* tetragonal GaIrZr$_{4}$ (#97), (100) surface plane, 9.9 Å thin film: DFT-r2SCAN vacuum work function 3.27 eV
* hexagonal CuGeSr (#194), (11$\bar{2}$0) surface plane, 4.1 Å thin film: DFT (LDA) vacuum work function 3.11 eV
* RuPt (R-3m), (10-11) surface, 7.0 Å film: DFT-PBEsol vacuum work function 5.41 eV
* tetragonal NiRh$_{4}$ (#87), (110) surface plane, 12.5 Å thin film: DFT-PBEsol vacuum work function 4.84 eV